bilayer of MoSSe (Se-Mo-S from the bottom) on MoSSe (S-Mo-Se from the bottom) in AbA AbA stacking, P_⊥ = 4 GPa, sites bottom → top, anions uppercase
functional: HSE06-D3(BJ) on r2SCAN+rVV10 geometries
remark: not checked against measurements; sensitive to the layer spacing, which this method didn't relax
energy (enthalpy) relative to AbA BcB stacking: 261.40 meV per unit cell